DFT results

hydroxyl-terminated α-Al2O3(0001) at a bridging OH coverage of 15.3 nm⁻², C atom (in C13H17HfO; bonded to 3 H and C; C-C 1.50 Å) of the adsorbed product of the step O-H* + Hf(MeCp)2Me(OMe) → O-Hf(MeCp)2(OMe)* + CH4, adsorption density 0.73 nm⁻²; r2SCAN on r2SCAN+rVV10 geometries (remark: the product may have lower forms); Bader charge on C in the ground state 0.02 e; net Bader charge of the core-ionized carbon atom, core-hole charge included -1.13 e; Bader electron gain ΔN of the adsorbate in response to core ionization (overestimates the transferred charge) 0.10